Calculated properties

Calculations on InCuFe2S4 [I-42m] (+1.5% biaxial strain in the (001) plane, other dimensions held) with PBEsol+DMFT yield a largest long-lived d-shell local moment in the paramagnetic state of 2.994 Bohr magnetons and a largest equal-time local magnetic moment of any d shell of 3.117 Bohr magnetons.
Calculations on ordered HfSe1.25S0.75 [No. 6] (50% unlike-species pairs, Pm ordering) with r2SCAN+D3(BJ) yield an atomic volume of 24.5 Å³/atom.
Calculations on CO2 [No. 62] (at 1.5 GPa) with rev-vdW-DF2 yield a directional harmonic mean hole mass ⟨1/mh*⟩⁻¹ of 3.444 mₑ.
Calculations on MgCu4Sn-type MgYNi4 with r2SCAN yield a calculated energy band gap of 0.00 eV.